K7LiSi8 (Pa-3, #205) | r2SCAN meta-GGA | electrons per atom (filled shells, K 3p) 6.0 | band centre from the valence band top (filled shells, K 3p) -14.35 eV | electrons per atom (filled shells, Si 3p) 3.1 | band centre from the valence band top (filled shells, Si 3p) -1.53 eV
ErCuSb2 (P4/nmm, #129) | r2SCAN meta-GGA | volume 22.3 Å³/atom
Cs2La10Co2I17 (C2/m, #12) | r2SCAN+rVV10 | mean Bader basin volume (Cs) 45.3 Å³ | mean Bader basin volume (La) 25.0 Å³ | mean Bader basin volume (Co) 29.4 Å³ | mean Bader basin volume (I) 51.3 Å³
InTe5 (Cm, #8) | r2SCAN+rVV10 | field gradient Vzz (In) 2.80 ×10²¹ V/m² | field gradient's asymmetry (In) 0.46 | quadrupole coupling size (In) 52.2 MHz | highest NQR line (In) 8.55 MHz